Calculated properties

DFT-PBE gives Al8EuSr (No. 65) (ε_biax = -1.5% in the (001) plane) a largest Eu–ligand distance in the first coordination shell of 3.526 angstrom and a (001) out-of-plane strain of 1.256 %.